Simulation summary

r2SCAN+rVV10 gives Ru3Pt2 in I4/mmm a density of states within about 0.4 eV of the Fermi level of 1.043 states/eV per atom.
DFT (r2SCAN) gives S_Se in Ag3AsSe4 in P-43m (1 in 16) a density of states within about 0.4 eV of the Fermi level of 0.378 states/eV per atom.
DFT-LDA gives Na_Ti (site 3 of 3) in Ti5Al2C3 MAX phase (1 in 20) a density of states within about 0.4 eV of the Fermi level of 0.428 states/eV per atom.
hybrid DFT (HSE06) predicts that Ir_Rh in RhInBi in F-43m (1 in 8) has a density of states within about 0.4 eV of the Fermi level of 0.350 states/eV per atom.